Simulation summary

With HSE06, we obtain for a lanthanum–oxygen divacancy in hexagonal La2O3 in P-3m1, #164 (ground-state structure at each charge state q) (remark: the supercell may bias an open shell's anisotropy; not checked against measurements) a lowest eigenvalue of the elastic dipole tensor in charge state -2, with the Fermi level at the VBM (positive for lattice expansion) of 5.6 eV, an intermediate principal value of the elastic dipole tensor (positive = expansive) for charge state -2, Fermi level at the VBM of 7.5 eV and a largest principal value of the elastic dipole tensor in charge state -2 with the Fermi level at the VBM (positive for lattice expansion) of 9.3 eV.
With r2SCAN+rVV10, we obtain for an O atom (bonded to C, and to Si of the surface; O-C 1.31 Å, O-surface Si 1.83 Å) of intact adsorbed Cr(CO)6 on clean Si(100)-p(2×2) with buckled dimers (coverage 0.85 × 10¹⁴ cm⁻²) a vertical distance above the highest heavy atom of the adsorbate-free surface of 1.3 angstrom.
With ωB97M-V without VV10//ωB97X-D3(BJ), we obtain for gaseous NbO(OMe) (name: methoxooxoniobium) (remark: not checked against measurements) a static isotropic electronic polarizability α_iso of 12.5 Å³.
Calculations on rhodium-vacancy-assisted migration of rhodium-site ruthenium in cubic Rh in Fm-3m, #225 (path: the lowest for long-range travel) with PBEsol (remark: a rival form or path lies close; a doubtful electronic state; it may have changed its form; this method missed its lab check) yield a migration energy Em at ΔV/V0 = +1.5% (hydrostatic) of 2.275 eV, an Em at +2% biaxial (111) in-plane strain, most favourable orientation of 2.144 eV and a migration energy at +1% strain under uniaxial stress along [100], most favorable orientation of 2.227 eV.
With r2SCAN+rVV10, we obtain for Si2H6 adsorbed on amorphous SiO2 with 4.1 Si-CH3 per nm² (coverage 0.69 per nm², intact) (remark: not checked against measurements; one small patch, and a learned potential made the glass) an adsorption energy (negative if bound) of -0.41 eV.
Calculations on splitting of SiHOH* into co-products OH* and SiH* on the (10-15) face of ruthenium with RPBE//rev-vdW-DF2 (remark: not checked against measurements) yield a reaction energy with each species adsorbed separately of -0.64 eV.
With transition-state theory on RPBE//r2SCAN+rVV10, we obtain for the reaction AsH3(g) → AsH2* + H* (dissociative adsorption) at the two atoms of one dimer (bare Ge and bare Ge) on otherwise H-covered Si(001)-2×1 (2.36 nm² cell) (remark: r2SCAN+rVV10 missed its lab check on barriers) a base-10 logarithm of the per-site rate (s⁻¹, per free site) of barrier crossing from the gas at 1 Torr and 400 °C of -1.1, a base-10 logarithm of the per-site rate (s⁻¹, per free site) of barrier crossing from the gas at 1 Torr and 600 °C of -0.2, a base-10 logarithm of the per-site rate (s⁻¹, per free site) of barrier crossing from the gas at 1 Torr and 800 °C of 0.4 and a base-10 logarithm of the per-site rate (s⁻¹, per free site) of barrier crossing from the gas at 1 Torr and 1000 °C of 0.8.
With LAK + defect scattering theory, we obtain for off-center N on Mo's site in Mo5Si3 in I4/mcm (the 4b Mo site) (remark: not checked against measurements) a Tr(Δρ0)/(3c) (c → 0) of 53.8 μΩ cm per at.%.